PBE run on LiZn, (111) film, about 14 Å thick, with Ga for the outermost Zn finished: N(E) within ~0.2 eV of EF = 0.303 states/eV per atom